First-principles data

gaseous (dimethylamino)trimethylsilane (SiMe3(NMe2)), C atom (bonded to 3 H and Si; one of 3 alike), gas phase, single molecule
functional: HSE06 ΔSCF on r²SCAN+rVV10 geometries
core-level C 1s binding energy (from the vacuum level, calibrated to one measured line): 289.72 eV
core-level C 1s binding-energy shift (relative to C bonded to 4 H in gaseous CH4): -1.12 eV

4H-SiC (P63mc), (Mg_Si–H_i) defect complex, 4H polytype, charge +1, spin 1, on the quasi-cubic site of Si, about Cs symmetry, nucleus: Si with 4 C at 1.85 to 1.90 Å, 3.74 Å from the atom with the most spin
functional: DD-PBE0 on HSE06 geometries
remark: the isotropic part lacks core polarization
isotropic ²⁹Si hyperfine coupling a: 9.31 MHz
axial ²⁹Si hyperfine coupling b (A∥ = a + 2b): 0.16 MHz

CH3CH(CH3)NC(CH2)NCH(CH3)CH3/NiSi2(111) (Si-terminated)
functional: r²SCAN+rVV10//rev-vdW-DF2
remark: the same calculation in rev-vdW-DF2 missed its lab check
formation energy (against CH4(g), NH3(g) and H2(g)): 6.36 eV

deprotonation of [MoO2(C2O4)(H2O)2] to [MoO2(C2O4)(OH)(H2O)]⁻ and H⁺ in aqueous solution, ligand, in any protonation state: oxalate
functional: DLPNO-CCSD(T)/CBS//B3LYP-D4 plus ωB97M-V/SMD solvation with no outer waters and a literature proton hydration energy
remark: the same calculation in ωB97M-V/SMD missed its lab check; the method's mean absolute error on like measurements is 4.4 log units
pKa at 25 °C: -4.3

H2O* dissociation to OH* + H* at the (10-11) surface of ruthenium
functional: RPBE//rev-vdW-DF2
activation barrier from the adsorbed reactant: 0.87 eV
energy of the transition state relative to the gas-phase reactant: 0.61 eV

amorphous Al2O3 with 7.2 F per nm², with adsorbed GeH4, molecular adsorption, coverage 0.90 nm⁻²
functional: ωB97M-V//r²SCAN+rVV10
remark: not checked against measurements; one small patch, and a learned potential made the glass; the surface is metastable, as it has a lower form
adsorption energy (negative if bound): -0.47 eV

indium gallium oxide (amorphous, 3 In per 1 Ga), O atom (bonded to 2 In and 1 Ga; 2.66 Å from the defect) at an O vacancy holding one H (charge +1; as H on metal; the missing O was bonded to 2 In and 2 Ga; nearest metals Ga at 2.0 Å, In at 2.1 Å, Ga at 2.3 Å, In at 2.7 Å and Ga at 3.3 Å)
functional: r2SCAN meta-GGA
remark: not checked against measurements; a learned potential made the glass; without the cell's charged background, about 0.2 eV higher per unit of positive charge; with the core hole its sign may differ
initial-state O 1s binding-energy shift (relative to its element's mean in the defect-free film): 0.01 eV
initial-state O 1s binding-energy shift (relative to the same atom without the defect): 0.17 eV

the first transition state in the aqueous cleavage of the Si-O bond of Si(OSi(OH)3)(OH)2-OSi(OH)3 (a cluster model of SiO2) by HF, 3 further explicit waters, etchant at 1 mol/L, associative path; at this point: Si-F forms
functional: B3LYP-D4/C-PCM
Si-O distance (bond to the leaving group): 1.651 Å
magnitude of the imaginary frequency: 162 cm-1
Si-F distance (forming bond): 2.163 Å
angle between the forming bond and the bond to the leaving group: 82 degrees